Simulation summary

When monoclinic Hg2CdS3 (Cc, #9) (temperature: 300) is calculated with HSE06, the maximum directional lattice thermal conductivity κ_lat at T = 300 K (BTE with HSE06 force constants) is 1.26 W m⁻¹ K⁻¹, the average isotopically pure lattice thermal conductivity at 300 K (BTE, HSE06) is 1.19 W m⁻¹ K⁻¹, the relative contribution of four-phonon processes to the scattering of heat-carrying modes at 300 K, from the Boltzmann transport equation with HSE06 is 29.3 %, the Λ50 at 300 K (phonon BTE, HSE06) is 46.5 nm, the κph(300 K) along a from HSE06 Boltzmann transport calculations is 1.22 W m⁻¹ K⁻¹ and the HSE06 phonon thermal conductivity in the b direction at 300 K from Boltzmann transport theory is 1.08 W m⁻¹ K⁻¹.
When orthorhombic La4O4S3 (Amm2, #38) is calculated with HSE06, the maximum directional lattice thermal conductivity κ_lat at T = 300 K (BTE with HSE06 force constants) is 7.31 W m⁻¹ K⁻¹.
When orthorhombic ordered ZnSn0.5Ge0.5N2 (Pmn21, #31) is calculated with HSE06, the maximum directional lattice thermal conductivity κ_lat at T = 300 K (BTE with HSE06 force constants) is 49.95 W m⁻¹ K⁻¹.
When cubic Ti(CO3)2 (Pa-3, #205) (temperature: 300) is calculated with HSE06, the maximum directional lattice thermal conductivity κ_lat at T = 300 K (BTE with HSE06 force constants) is 1.45 W m⁻¹ K⁻¹, the average isotopically pure lattice thermal conductivity at 300 K (BTE, HSE06) is 1.46 W m⁻¹ K⁻¹, the relative contribution of four-phonon processes to the scattering of heat-carrying modes at 300 K, from the Boltzmann transport equation with HSE06 is 32.8 %, the Λ50 at 300 K (phonon BTE, HSE06) is 3.4 nm, the κph(300 K) along a from HSE06 Boltzmann transport calculations is 1.45 W m⁻¹ K⁻¹ and the HSE06 phonon thermal conductivity in the b direction at 300 K from Boltzmann transport theory is 1.45 W m⁻¹ K⁻¹.
We ran HSE06 on orthorhombic LiSi2N3 (Cmc21, #36) and found that its maximum directional lattice thermal conductivity κ_lat at T = 300 K (BTE with HSE06 force constants) is 68.90 W m⁻¹ K⁻¹.
When tetragonal AgHg2AlTe4 (I-42m, #121) is calculated with HSE06, the maximum directional lattice thermal conductivity κ_lat at T = 300 K (BTE with HSE06 force constants) is 1.25 W m⁻¹ K⁻¹.
We ran HSE06 on 1:2 ordered perovskite Ba3MgTa2O9 (temperature: 300) and found that its maximum directional lattice thermal conductivity κ_lat at T = 300 K (BTE with HSE06 force constants) is 5.89 W m⁻¹ K⁻¹, its average isotopically pure lattice thermal conductivity at 300 K (BTE, HSE06) is 5.64 W m⁻¹ K⁻¹, its relative contribution of four-phonon processes to the scattering of heat-carrying modes at 300 K, from the Boltzmann transport equation with HSE06 is 6.2 %, its Λ50 at 300 K (phonon BTE, HSE06) is 24.1 nm, its κph(300 K) along a from HSE06 Boltzmann transport calculations is 5.89 W m⁻¹ K⁻¹ and its HSE06 phonon thermal conductivity in the b direction at 300 K from Boltzmann transport theory is 5.89 W m⁻¹ K⁻¹.
We ran HSE06 on monoclinic Al2Si2O7 (C2/c, #15) and found that its maximum directional lattice thermal conductivity κ_lat at T = 300 K (BTE with HSE06 force constants) is 23.93 W m⁻¹ K⁻¹.
When orthorhombic ZnAlPS (Pmn21, #31) (temperature: 300) is calculated with HSE06, the maximum directional lattice thermal conductivity κ_lat at T = 300 K (BTE with HSE06 force constants) is 18.67 W m⁻¹ K⁻¹, the average isotopically pure lattice thermal conductivity at 300 K (BTE, HSE06) is 17.76 W m⁻¹ K⁻¹, the relative contribution of four-phonon processes to the scattering of heat-carrying modes at 300 K, from the Boltzmann transport equation with HSE06 is 7.9 %, the Λ50 at 300 K (phonon BTE, HSE06) is 329.4 nm, the κph(300 K) along a from HSE06 Boltzmann transport calculations is 18.67 W m⁻¹ K⁻¹ and the HSE06 phonon thermal conductivity in the b direction at 300 K from Boltzmann transport theory is 15.31 W m⁻¹ K⁻¹.
We ran HSE06 on CuPt-ordered GaAlAs2 (R3m) and found that its maximum directional lattice thermal conductivity κ_lat at T = 300 K (BTE with HSE06 force constants) is 46.56 W m⁻¹ K⁻¹.
When tetragonal Ag2ZnSnTe4 (I-4, #82) is calculated with HSE06, the maximum directional lattice thermal conductivity κ_lat at T = 300 K (BTE with HSE06 force constants) is 1.88 W m⁻¹ K⁻¹ and the HSE06 gain in phonon thermal conductivity at 300 K on removing isotope scattering is 0.4 %.
We ran HSE06 on orthorhombic BaLuCuS3 (Cmcm, #63) and found that its maximum directional lattice thermal conductivity κ_lat at T = 300 K (BTE with HSE06 force constants) is 3.88 W m⁻¹ K⁻¹.